Formula	Space group	System	Method	Result
La7YO12	Pm	-0.8% biaxial strain in the (001) plane	HSE06 hybrid DFT	longest distance from La to its first shell of neighbours 2.899 Å; strain normal to the (001) plane 0.635 %
Zn4Pt5Ni	P4/mmm, No. 123	-	rVV10	elastic constant C13 151.5 GPa; elastic constant C33 199.4 GPa; elastic constant C44 74.34 GPa; largest spin moment on one atom 0.777 μB; magnetocrystalline anisotropy (positive for an easy axis) -0.083 meV/atom; magnetocrystalline anisotropy per volume (positive for an easy axis) -0.901 MJ/m³
Mg3Sr3SeTeS4	C2, No. 5	-	HSE06 hybrid DFT	volume 24.3 Å³/atom
SnHg5Se4Te2	Pmm2, No. 25	-	GGA-PBEsol	density of states within about 0.4 eV of the Fermi level 0.489 states/eV per atom
Nb6C	P-31m, No. 162	at the lattice parameters of Zr6C	MS-PBEl	calculated band gap 0.00 eV
YScAlIn3Te6	P1	-	PET-OMat-S (machine-learned potential)	bulk modulus 25 GPa
Al7CdSr2	P-4m2, No. 115	-	HSE06 hybrid DFT	density of states within about 0.2 eV of the Fermi level 0.173 states/eV per atom
Sr2Pb4O4BrCl3	P1	-3% biaxial strain in the (001) plane	GW (G0W0 from r2SCAN)	calculated band gap 3.22 eV
SrPbMgH6	P3m1	on the lattice of BaSrMgH6	N12	bulk modulus 22 GPa
In3Te2S2	C2/m, No. 12	-	GGA-PBEsol	formation energy -0.39 eV/atom
PbAuLa	P63mc, No. 186	under +1.5% shear between [1-100] and [0001]	r2SCAN meta-GGA	energy relative to the unstrained cell 0.797 meV/atom; shear stress 0.622 GPa
ordered InP0.5As0.5	P-4m2, No. 115	-	DFT-LDA	bulk modulus 66 GPa